Calculated properties

- a shorted capacitor of polar (Pca21) Hf0.5Zr0.5O2 (111) between Cu(111) electrodes, 6 cation planes thick, ordered alloy, fcc Cu strained to fit the film, abrupt single-domain model, polarization counted from cubic fluorite, at the interface that the polarization points toward: r2SCAN+rVV10 (remark: not checked against measurements; the electrode is strained by up to 5.7%) interlayer spacing between the last cation layer of the film and the first electrode layer 2.79 Å, Δz<sub>buckling</sub> (first electrode layer) 0.45 Å, QTAIM charge per unit area on the closer half of the electrode -0.72 e/nm², Bader atomic charge averaged over the film's outermost O atoms -1.31 e, signed distance from the film's outermost cation plane to its outermost oxygen atom (outward positive) 0.88 Å
- (2×1) Si(100) with one hydrogen atom chemisorbed on each atom of the surface dimers, etch step (*Si)2(*SiH)Si(CH3) + HF(g) → (*Si)2SiF(CH3) + *SiH2 (HF breaking the Si-Si dimer bond), lateral cell size: 1.18 nm²: transition-state theory on RPBE//r2SCAN+rVV10 (remark: r2SCAN+rVV10 missed its lab check on barriers) log10 of the reaction rate per free site in s⁻¹ from the gas phase at 1 Torr and 25 °C -24.7, log10 of the reaction rate per free site in s⁻¹ from the gas phase at 1 Torr and 250 °C -12.8, log10 of the reaction rate per free site in s⁻¹ from the gas phase at 1 Torr and 600 °C -6.4
- GaN (gallium nitride), W interstitial, net spin moment: 0 μB for charge +4, 1 μB for charge +3, metastable defect configuration for charge +3: HISS (remark: the carrier changes its orbital on the way; from an extrapolated curve; such barriers missed their lab check, and real ones can be far lower) classical electron-capture energy barrier from the crossing of the configuration-coordinate curves, initial charge +4 0.40 eV
- MoSi<sub>2</sub> (molybdenum disilicide) (I4/mmm, tetragonal), Mo-site vanadium: LAK + defect scattering theory (remark: not checked against measurements; only the initial slope, as a whole at.% may add far less; may not be converged with the cell's size) isotropic average of the dilute-limit defect resistivity per at.% 22.7 μΩ cm per at.%
- clean Cu(111), reaction HfCp(NMe2)3 → C11H22HfN3* + H* (by C-H scission; HfCp(NMe2)3 = (cyclopentadienyl)tris(dimethylamido)hafnium) at a full inhibitor layer of CF3COOH (bound by CF3COOH → C2O2F3* + ½ H2; 6.1 per nm²), less one molecule per cell,, A = 1.48 nm², P = 10 Pa: transition-state theory on rev-vdW-DF2//r2SCAN+rVV10 (remark: not checked against measurements; a product has no bond to the surface, and might desorb; an unconfirmed saddle; the inhibitors move aside, over an unknown barrier; with estimated vibrations) base-10 logarithm of the reverse rate coefficient in s⁻¹ at 250 °C -2.2
- Si vacancy on Ni/Si-terminated fluorite NiSi2(331), most stable termination, unreconstructed: r2SCAN + transition-state theory with r2SCAN vibrations (remark: this method missed its lab check on pure metals' adatoms; this ideal face wouldn't be stable in equilibrium) base-10 logarithm of the defect diffusion coefficient (cm²/s) across [-110] at 300 °C -15.6
- amorphous TiO<sub>2</sub> film surface with an areal OH density of 4.1/nm², MoF6 adsorbed, A = 1.46 nm², P = 10 Pa: transition-state theory on HSE06-D3(BJ)//r2SCAN+rVV10 (remark: not checked against measurements; one patch of a glass that a learned potential made) log10 of the equilibrium site occupancy (fraction of sites) by the intact molecule at 250 °C, neglecting reactions -6.9
- CaF<sub>2</sub> (calcium fluoride) (Fm-3m, cubic), C1 (fluorite) crystal structure: GGA-PBEsol lattice parameter a 5.418 Å [observed: a = 5.45 Å]